{"formula": "low-density non-crystalline InGaZnO4 (mass density 5.24 g/cm³)", "case": "O atom (bonded to 1 In and 3 Zn; 3.66 Å from the defect) at an O vacancy holding one H (charge -1; as H on metal; the missing O was bonded to 1 In, 1 Ga and 1 Zn; nearest metals Zn at 1.5 Å, Ga at 1.9 Å, In at 2.2 Å, Zn at 2.7 Å and In at 3.1 Å)", "xc": "r2SCAN", "remark": "such values missed their lab check; a learned potential made the glass; metals trap two of the electrons, and in HSE06 such forms are almost never as stable as charge +1", "¹⁷O quadrupole coupling C_Q (eQV_zz/h) [MHz]": 2.55, "EFG asymmetry parameter η": 0.39}
{"formula": "the gas-phase dissociative ionization e⁻ + AlCl2(hfac) → AlCl(hfac) + Cl⁺ + 2 e⁻", "case": "hfac: hexafluoroacetylacetonato", "xc": "r2SCAN-D4//ωB97X-D3(BJ)", "remark": "not checked against measurements", "0 K thermochemical threshold energy [eV]": 17.53}
{"formula": "alpha-Al2O3", "case": "(C(Al) + H(i)) complex, charge -1, spin 1/2, about C1 symmetry, nucleus: O with 1 C at 1.40 Å and 3 Al at 1.83 to 2.20 Å, 1.4 Å from the atom with the most spin", "xc": "DD-PBE0 on HSE06 geometries", "remark": "this charge is never the stable one", "¹⁷O A_iso [MHz]": -22.9, "anisotropic ¹⁷O hyperfine coupling constant b (A∥ = a + 2b) [MHz]": -15.3, "¹⁷O quadrupole coupling constant [MHz]": -7.98, "local spin population from Voronoi analysis [electrons]": 0.077}
{"formula": "the gas-phase dissociation HfCl2(NEtMe) → HfCl2 + NEtMe", "xc": "ωB97M-V//ωB97X-D3(BJ)", "remark": "not checked against measurements", "bond dissociation energy at 0 K [eV]": 3.91}